Calculated properties

1. gaseous GaMe2(NHMe), name: dimethyl(methylamido)gallium: binary-encounter-Bethe (BEB) theory on G0W0 levels//ωB97X-D3(BJ) (remark: not checked against measurements) total ionization cross section at an incident electron energy of 70 eV 15.6 Å², total ionization cross section at an incident electron energy of 100 eV 15.2 Å², total ionization cross section at an incident electron energy of 200 eV 12.2 Å², total ionization cross section at an incident electron energy of 500 eV 7.39 Å², total ionization cross section at an incident electron energy of 1000 eV 4.58 Å²
2. Si2H6(a) → SiH3SiH2(a) + H(a) on Rh(111) precovered with 1.3 hexafluoroacetylacetonato ligands/nm², 1.57 nm² cell, hfac: hexafluoroacetylacetonate: optB88-vdW//rev-vdW-DF2 (remark: the same calculation in rev-vdW-DF2 missed its lab check on clean surfaces' barriers; it may split as it lands; no saddle was found on the path; further bonds break past the saddle) barrier along the proposed path, relative to the adsorbed reactant 0.02 eV
3. fluorinated monoclinic HfO2(-111), with 18.3 F per nm², one impact of a neutral 25 eV F atom, incident along the normal, aimed at a point 0.1 Å from the highest Hf atom, on a line that passes 0.54 Å from F 1.8 Å above the top and 0.10 Å from Hf at the top, slab at 0 K, depths below the host's highest atom, negative above it: r2SCAN molecular dynamics (remark: one trajectory, not a mean) instantaneous slab kinetic energy (t = 25.7 fs) 12.63 eV, instantaneous slab kinetic energy (t = 33.2 fs) 8.50 eV, instantaneous slab kinetic energy (t = 56.8 fs) 11.95 eV, instantaneous slab kinetic energy (t = 114.6 fs) 6.86 eV, instantaneous slab kinetic energy (t = 142.3 fs) 7.67 eV, instantaneous slab kinetic energy (t = 225.9 fs) 6.41 eV
4. amorphous Ga-Zn mixed oxide with a molar Ga-to-Zn ratio of 1:5, O atom (bonded to 4 Zn; 2.86 Å from the defect) at interstitial H (charge +1; as a hydroxyl; nearest metals Zn at 2.5 Å, Zn at 2.5 Å, Ga at 2.7 Å, Zn at 2.9 Å and Zn at 3.3 Å): LAK on r2SCAN geometries (remark: such values missed their lab check; a learned potential made the glass) C_Q(¹⁷O) -1.26 MHz
5. SiH3SiH2SiH2 on Si-terminated TaSi2(10-12) with a preadsorbed CH3O density of 7.9 × 10¹⁴ cm⁻², A = 1.53 nm²: r2SCAN+rVV10//rev-vdW-DF2 (remark: the same calculation in rev-vdW-DF2 missed its lab check on clean surfaces; the surface itself rearranges; the layer rearranges into a lower form than its reference; an adsorbed state may be short-lived; the layer has a lower arrangement that the search missed; the search may have missed a lower arrangement of the layer; may include a further rebuilding of the surface) shift in adsorption energy vs. the clean surface (positive if weaker) 1.53 eV
6. Zn_2 cluster supported on a WS2 monolayer, minimum-energy configuration found, non-reacted with the surface: PBEsol (remark: the same calculation in r2SCAN+rVV10 missed its lab check) binding energy per atom relative to isolated adatoms (positive = bound) 0.13 eV, energy to remove one atom from the cluster as an isolated adatom 0.25 eV, formation energy per metal atom (reference: bulk metal) 1.34 eV, per-atom atomization energy of the supported cluster, to free atoms and the bare surface 0.24 eV
7. free-standing (111) slab of polar orthorhombic (Pca21) Hf0.5Zr0.5O2 with 5 cation layers, polar axis: c, cation order: alternating Hf/Zr planes, added O (as peroxide): 4 per face per 45 Å² cell: one-shot HSE06 on r2SCAN+rVV10 orbitals and geometries (remark: not checked against measurements) ionisation energy change ΔIE from the bare film (bulk band-edge reference, two-face average) 0.75 eV
8. amorphous In-Zn mixed oxide with a molar In-to-Zn ratio of 1:2, O atom (neighbours Zn at 1.90 Å (which has 5 O), Zn at 1.99 Å (5 O), In at 2.12 Å (6 O), In at 2.27 Å (5 O)), defect-free quenched configuration #7, spectral broadening 1 eV, measured ZnO peak used as the energy calibration standard: r2SCAN with half a core hole (remark: such values missed their lab check; a learned potential made the glass) E_onset (O K-edge, σ = 0.25 Mb) 531.96 eV, normalized first moment of the O K-edge XAS spectrum over 528–548 eV 538.86 eV, oxygen K-edge absorption peak energy (1st of 4 peaks) 535.0 eV, hν at the 2nd of 4 O K-edge absorption maxima 536.5 eV, O K-edge absorption peak energy (3rd of 4 peaks) 542.6 eV, photon energy of the 4th of 4 absorption maxima at the oxygen K edge 547.0 eV
9. O_i defect in amorphous In-Ga-Zn oxide, cation ratio In:Ga:Zn = 3:1:1, per-site values, averaged: HISS + transition-state theory with r2SCAN prefactors (remark: a learned potential made the glass; not checked against measurements; it may sooner change its charge at most sites; a lower hop is often missed) log10 of the lowest-barrier hop rate per second, charge 0, O-O bond passing to another pair of O, at 100 °C -9.9, log10 of the lowest-barrier hop rate per second, charge 0, O-O bond passing to another pair of O, at 250 °C -3.2, log10 of the lowest-barrier hop rate per second, charge 0, O-O bond passing to another pair of O, at 400 °C 0.5
10. α-aluminum oxide (space group R-3c), complex formed by a zirconium-on-aluminum substitution and a hafnium-on-aluminum substitution (Zr_Al–Hf_Al), charge -1, spin 1/2, about C1 symmetry, nucleus: O with 2 Al at 1.74 to 1.82 Å, 1 Hf at 2.09 Å and 1 Zr at 2.11 Å, 2.11 Å from the atom with the most spin: HSE06 ¹⁷O isotropic hyperfine coupling constant 1.68 MHz, electron–nuclear dipolar coupling constant T for ¹⁷O (A∥ = A_iso + 2T) -3.73 MHz, nuclear quadrupole coupling constant of ¹⁷O -2.30 MHz, quadrupolar asymmetry parameter ηQ 0.42, atomic spin population (Voronoi partitioning) 0.051 electrons, p-projected spin magnetization within the atom's PAW sphere 0.013 electrons
11. gas-phase F-atom elimination from NbF5(py), leaving NbF4(py), py: pyridine: B2GP-PLYP-D3(BJ)//ωB97X-D3(BJ) (remark: not checked against measurements) BDE(0 K) 5.45 eV
12. α-cristobalite SiO2(101) with 4.9 single silanols per nm², band of the O-H stretch of weakly hydrogen-bonded OH bonded to Hf and Si (one mode per cell) at the reacting site after the step B-O-H* + HfCl4 → B-O-HfCl3* + HCl (earlier: BCl3 binds at O-H and loses Cl as HCl, then H2O replaces the grafted group's Cl with OH, releasing HCl (twice)), 1.6 nm² cell: PBEsol (remark: not checked against measurements; the product may have lower forms; rough, from few k-points) IIR per cell (in-plane, x + y) 110 km/mol